Ta3Pb in I-42m, -1.5% biaxial strain in the (110) plane by r²SCAN → ε⊥ (normal to the (110) plane) 1.075 %
Mg4Au3 in #139, (110)-plane biaxial strain: +2.4% by r²SCAN → ε⊥ (normal to the (110) plane) -1.257 %
antiferrodistortive STO, (110)-plane biaxial strain: +1.5% by HSE → ε⊥ (normal to the (110) plane) -0.903 %
CdAs2 in I4122, +2% biaxial strain in the (110) plane by HSE → ε⊥ (normal to the (110) plane) -1.086 %